Simulation summary

| crystal | space group | functional | calculated VBM–CBM gap [eV] |
|---|---|---|---|
| Ag6LaSr5 | Immm, #71 | DFT (r2SCAN) | 0.00 |
| KTl4Cl5 | Immm | hybrid DFT (HSE06) | 3.38 |
| ordered Rb0.5K1.5OsO3 | P-3, #147 | hybrid DFT (HSE06) | 3.22 |
| YNaAs2O7 | C2, #5 | hybrid DFT (HSE06) | 5.79 |
| PtP2S6 | C2, #5 | GW (G0W0@r2SCAN) | 2.03 |
| La3SbS6 | Cmc21 | hybrid DFT (HSE06) | 1.98 |
| ordered BeGe0.5Si0.5N2 | I-4, #82 | hybrid DFT (HSE06) | 4.72 |
| ThNI | P4/nmm | hybrid DFT (HSE06) | 3.72 |